DFT (r2SCAN) run on (110)-oriented tungsten with 4.7 × 10¹⁴ fluorine atoms/cm² added to its bare surface, recoil ejection of F from the surface, F knocked outward at 0° to the surface normal, no atom higher, 2 F-W bonds to the substrate, 0.85 nm² supercell at 0 K (remark: this method missed its lab check on differences between elements' cohesive energies) finished: frozen-geometry removal energy E_rem of neutral F = 5.42 eV
HSE06 on r2SCAN geometries run on p(2×2)-reconstructed Si(100) slab (initially adsorbate-free, tilted dimers) with F added at a surface density of 13.5 nm⁻², recoil ejection of SiF3 from the surface, surface-normal impulse toward the vacuum on all of SiF3, linked to the slab by 1 Si–Si bond, its Si located 1.24 Å below the uppermost atom, 1.18 nm² cell at 0 K (remark: the same calculation in r2SCAN missed its lab check on differences between elements' cohesive energies) finished: frozen-geometry removal energy E_rem of neutral SiF3 = 2.88 eV
PBEsol on r2SCAN geometries run on Si0.5Ge0.5(100)-(2×1), with one H on each dimer atom, then modified (H replaced by F: 0.8 per nm²), recoil ejection of F from the surface, kick along the outward normal to the F atom, which has 1 F-Si bond to the surface and lies 0.06 Å below the highest atom, 1.22 nm² cell at 0 K (remark: not checked against measurements) finished: frozen-geometry removal energy E_rem of neutral F = 6.19 eV
HSE06 on r2SCAN geometries run on amorphous SiO2 with 4.1 Si-CH3 per nm², recoil ejection of H from the surface, primary knock-on atom H in the topmost position, 1 H–C bond to the slab, directed along the normal toward vacuum, 1.45 nm² cell, 0 K (remark: not checked against measurements; a learned potential made the glass) finished: frozen-geometry removal energy E_rem of neutral H = 4.89 eV
RPBE on r2SCAN geometries run on fluorinated α-Al2O3(0001), with 15.3 bridging F per nm², recoil ejection of AlF from the surface, kick along the outward normal to the group AlF as a whole with ligands that it shared with its neighbours, which has 3 Al-O, 2 Al-F and 1 F-Al bonds to the surface and whose Al lies 0.84 Å below the highest atom, 1.37 nm² cell at 0 K (remark: not checked against measurements) finished: frozen-geometry removal energy E_rem of neutral AlF = 11.33 eV
RPBE on r2SCAN geometries run on (0001)-oriented ruthenium with 11.9 × 10¹⁴ chlorine atoms/cm² added to its bare surface, recoil ejection of Cl from the surface, primary knock-on atom Cl in the topmost position, 1 Cl–Ru bond to the slab, directed along the normal toward vacuum, 0.76 nm² cell, 0 K (remark: the same calculation in r2SCAN missed its lab check on differences between elements' cohesive energies) finished: frozen-geometry removal energy E_rem of neutral Cl = 2.27 eV
r2SCAN+rVV10 on r2SCAN geometries run on (111)-oriented copper with 1.5 × 10¹⁴ fluorine atoms/cm² added to its bare surface, recoil ejection of CuF from the surface, kick along the outward normal to the group CuF as a whole with ligands that it shared with its neighbours, which has 9 Cu-Cu and 2 F-Cu bonds to the surface and whose Cu lies 1.40 Å below the highest atom, 0.66 nm² cell at 0 K (remark: the same calculation in r2SCAN missed its lab check on differences between elements' cohesive energies) finished: frozen-geometry removal energy E_rem of neutral CuF = 5.56 eV
PBEsol on r2SCAN geometries run on clean (10-10) surface of AlN, recoil ejection of N from the surface, kick 50° from the outward normal at a random open azimuth to the N atom, which has 3 N-Al bonds to the surface and is outermost, 0.93 nm² cell at 0 K (remark: not checked against measurements) finished: frozen-geometry removal energy E_rem of neutral N = 9.28 eV
r2SCAN+rVV10 on r2SCAN geometries run on clean (100) surface of TiC, recoil ejection of C from the surface, C knocked outward at 0° to the surface normal, no atom higher, 5 C-Ti bonds to the substrate, 0.75 nm² supercell at 0 K (remark: not checked against measurements) finished: frozen-geometry removal energy E_rem of neutral C = 9.14 eV
HSE06 on r2SCAN geometries run on β-Si3N4(0001) with 6.0 Cl and 6.0 NH per nm², recoil ejection of NH from the surface, COM kick to NH along the outward normal, 2 N-Si bonds to slab, group's N at depth 1.88 Å from topmost atom, A_cell = 1.50 nm², T = 0 K (remark: not checked against measurements) finished: frozen-geometry removal energy E_rem of neutral NH = 7.36 eV
RPBE on r2SCAN geometries run on monolayer of MoS2, then modified (S replaced by O: 0.7 per nm²), recoil ejection of O from the surface, PKA: O with 3 O–Mo bonds to the surface, depth from topmost atom: 0.54 Å, direction: outward normal, cell: 1.40 nm², temperature: 0 K (remark: not checked against measurements) finished: frozen-geometry removal energy E_rem of neutral O = 6.49 eV
HSE06 on r2SCAN geometries run on initially bare monoclinic HfO2(-111), then modified (O replaced by 2 Cl: 0.8 per nm²), recoil ejection of Cl from the surface, PKA: Cl with 2 Cl–Hf bonds to the surface, depth from topmost atom: 0.20 Å, direction: outward normal, cell: 1.31 nm², temperature: 0 K (remark: not checked against measurements) finished: frozen-geometry removal energy E_rem of neutral Cl = 5.59 eV